Calculated properties

## BaPb$_7$Si$_4$O$_{16}$ (Pm)
HSE results
remark: doubtful: it includes the strain energy of another functional's geometry
alloy formation enthalpy from the Pnma parent compounds Ba$_2$SiO$_4$ and Pb$_2$SiO$_4$: -5.429 meV/atom